Simulation summary

1. half-Heusler LuPtBi (110), d_slab = 9.2 Å: DFT-LDA ionization energy 4.01 eV
2. ScGaN2 in P3m1, (11-20) surface, 8.5 Å film: DFT (PBEsol) ionization energy 4.16 eV
3. Cl1 Cs1 F1 H1 in Ima2: hybrid DFT (HSE06) calculated band gap 6.63 eV
4. Nb2 Si8 Ta1 Zr1 in C222, V_Nb⁰, 36-site supercell: r2SCAN+rVV10 density of states within about 0.4 eV of the Fermi level 0.279 states/eV per atom
5. SnSi in Imm2: PET-OMat-S (machine-learned potential) volume 27.8 Å³ per atom
6. Ge1 Nb2 Se1 in Imm2: DFT (PBE) mean Fermi velocity 2.838 10⁵ m/s
7. Re1 Ta1 in Cmmm, Mo_Re, 1 out of 16: DFT (PBE) substitution energy -0.07 eV
8. Bi1 Sb1 Se1 Te2 in Pm, two-dimensional crystal, layer count 1: PET-OMat-S+D3(BJ) (machine-learned potential) cleavage energy 0.37 J/m²
9. Al1 In1 O3 (101̄0) in P6₃/mmc, d_slab = 11.3 Å: DFT (PBEsol) electron affinity 4.29 eV
10. Hf1 O6 Sn1 Zn2 in R3, V_O⁰ (3-fold site), 40-atom cell, chemical potentials of the pure elements: MACE-MPA-0 (machine-learned potential) formation energy 4.70 eV
11. As2 Ga3 P1 (100) in Imm2, d_slab = 8.0 Å: DFT (PBE) ionization energy 5.09 eV
12. Al2 Ga1 Si1 Sr1 (112̄0) in P3̄m1, d_slab = 4.2 Å: DFT (PBE) surface energy 0.76 J/m²
13. ordered Al₀.₅Ga₀.₅P in P4̄m2: MACE-MPA-0 (machine-learned potential) volume 20.8 Å³ per atom
14. Ge1 Si1 W1 in I4mm: SevenNet-l3i5 (machine-learned potential) shear modulus (Hill average) 94.18 GPa, Young's modulus (Hill average) 246.7 GPa, elastic constant C11 300.9 GPa, elastic constant C12 235.1 GPa, elastic constant C13 94.50 GPa, elastic constant C33 494.8 GPa
15. double perovskite Ba₂YNbO₆ (110), d_slab = 11.9 Å: DFT (PBEsol) surface energy 1.29 J/m²
16. ordered YSc₀.₅Al₀.₅N₂ in P2/m, V_Al⁰, 32-atom cell, chemical potentials of the pure elements: SevenNet-0 (machine-learned potential) formation energy 5.91 eV